{"formula": "Ta7W", "sg": "Cmmm, No. 65", "xc": "TM", "computed electronic band gap [eV]": 0.00}
{"formula": "ordered MgS0.2Se0.8", "sg": "Immm, No. 71", "case": "+1.2% uniaxial deformation along [010]", "xc": "r²SCAN", "distance from selenium to the furthest atom in its first coordination sphere [Å]": 2.744, "mean lateral strain ε_lat [%]": -0.268}
{"formula": "Cr2MnSe4", "sg": "P-1, No. 2", "case": "under biaxial strain of -1% in the (001) plane", "xc": "r²SCAN", "remark": "doubtful", "average volume per atom [A^3/atom]": 20.1}
{"formula": "Ba2Ag5LaSe5S", "sg": "Cm", "case": "+1% biaxial strain in the (010) plane", "xc": "GGA-PBEsol", "remark": "without LO-TO splitting", "highest phonon wavenumber at q = 0 (without LO–TO splitting) [1/cm]": 225}
{"formula": "Sr3SSe2", "sg": "Immm", "xc": "GGA-PBEsol", "remark": "without LO-TO splitting", "highest phonon wavenumber at q = 0 (without LO–TO splitting) [1/cm]": 202}
{"formula": "ordered Cs0.5Li0.5S", "sg": "Imm2, No. 44", "xc": "SevenNet-0 (machine-learned potential)", "remark": "without LO-TO splitting", "highest phonon wavenumber at q = 0 (without LO–TO splitting) [1/cm]": 503}
{"formula": "Ni3O6Pt", "sg": "R3, No. 146", "case": "under biaxial strain of +3% in the (0001) plane", "xc": "GGA-PBEsol", "magnetization M [μB/atom]": 0.00}
{"formula": "CaNNbO2", "sg": "P4mm, No. 99", "xc": "DFT-LDA", "remark": "doubtful: it includes the strain energy of another functional's geometry", "E_f [eV per atom]": -2.59}